crystal & symmetry & method & result & expt. \\
\hline
ordered In$_{0.25}$Al$_{0.75}$As & #38 & PBE & calculated energy gap 1.0 eV & - \\
SnSiN$_2$O & #9 & SevenNet-0+D3(BJ) (machine-learned potential) & lowest zone-center optical phonon frequency (negative if imaginary) 106.6 cm-1 & - \\
ordered Zr$_{0.25}$Ti$_{0.75}$N & #123 & PBEsol & lattice parameter along the a axis 3.057 Å; length of lattice vector c 8.601 Å; mass per unit volume 6.009 g/cc; average distance from each atom to its closest neighbor 2.088 Å & - \\
cubic BaF$_2$ & - & PBEsol & Poisson's ratio (Voigt–Reuss–Hill average) 0.321; longitudinal sound velocity v$_l$ (polycrystalline) 4.344 km s⁻¹; polycrystalline transverse sound velocity 2.231 km s⁻¹; elastic Debye temperature θ$_D$ 276.3 K & Poisson's ratio 0.31 (cubic, 293 K, polycrystal average from single-crystal data), longitudinal speed of sound 4.35 km/s (fluorite, polycrystal), transverse speed of sound 2.28 km/s (fluorite, polycrystal), Debye temperature 282 K (cubic) \\